Simulation summary

* Rh₄Ga₃Si (R3): r²SCAN net magnetic moment 0.0 μB/atom
* Ba₃Cr₄(AsP₃O₁₂)(PO₄)₅ (P1): r2SCAN+U volume 13 Å³/atom